PBEsol+DMFT at 600 K with a fixed double counting predicts that Fe6Rh2N in I4/mmm (double counting: fixed, kelvin: 600) has a magnetic-ion character at the poorer band edge in DMFT, set to 0 if gapless or if a wide band determines the gap of 0.0 % and a mean long-time local moment on iron in dynamical mean-field theory of 2.3 μB.
r²SCAN gives Ba3Dy4O9 in R-3c a crystallographic density Dx of 7.37 g cm⁻³ and a signed distance to the hull of all other phases (positive above) of -5 meV atom⁻¹.
r²SCAN predicts that LaHg2 in P6/mmm has a bulk modulus B of 57 GPa.
r²SCAN predicts that Cu2PdF6 in P21 has a crystallographic density Dx of 5.25 g cm⁻³ and a cohesive energy of 3.57 eV/atom.